DFT results

At the r2SCAN+SOC level, Sc3NiAu2 (P4/mmm) shows a density of states within about 0.4 eV of the Fermi level of 0.696 states/eV per atom.